Calculated properties

Within rev-vdW-DF2, iPrOH adsorbed on bare W(110) (0.88 intact molecules per nm²) is found to have a shortest interfacial O-W bond, adsorbate O to substrate W of 2.19 Å.